Within r2SCAN meta-GGA, the (001) facet of FrTe2V (space group C2/c, #15) (slab thickness = 8.5 Å) is found to have an ionization potential of 4.19 eV.
Within r2SCAN meta-GGA, Ag5Mg5Sr2 (space group Pmmm, #47) is found to have a ΔE_f of -0.21 eV atom⁻¹.
The (100) facet of BiCuO3 (space group Pnma, #62) (slab thickness = 9.9 Å) was studied in GGA-PBEsol, where its average nearest-neighbor distance ⟨d_NN⟩ equals 1.933 angstrom, its geometric slab thickness excluding atomic radii equals 8.014 angstrom and its shortest nearest-neighbor distance equals 1.823 angstrom.
BrCl5Hf2K2 (space group Amm2, #38) was studied in r2SCAN meta-GGA, where its ΔE_f equals -1.70 eV atom⁻¹.